Simulation summary

Crystal; Symmetry; System; Theory; E_surf [J/m^2]
NaBa₃Cu₅Ag (001) surface; P2₁/m, monoclinic; -; r2SCAN meta-GGA; 0.27
NiPdCuIn; Pmmm; (010) surface, no spin; r2SCAN meta-GGA; 1.49